DFT results

crystal	space group	method	cell length a [Å]	b-axis length [Å]	unit-cell parameter c [Å]	ρ [g/cc]	mean nearest-neighbour distance [Å]	distance from oxygen to the closest atom in its first coordination shell [Å]
MgCdZn2O4	Pmm2	LDA	3.263	6.596	4.599	5.562	1.974	1.943